Simulation summary

crystal & space group & functional & max. atomic spin moment m_s [Bohr magnetons] \\
\hline
Gd₂PbSe₄ & I4̄2d & PBE+U & 6.880 \\
SrCoAsO₅ & C2 & PBE+U & 2.930 \\